rhombohedral yttrium oxide fluoride, H$_{\mathrm{O}}$
functional: r2SCAN
remark: this charge state isn't settled
distance from the H atom to its nearest neighbour, Y (charge -2): 2.22 Å
displacement of the H atom from the lattice site (charge -2): 1.78 Å
distance from the H atom to its nearest neighbour, Y (charge -3): 2.20 Å
displacement of the H atom from the lattice site (charge -3): 1.79 Å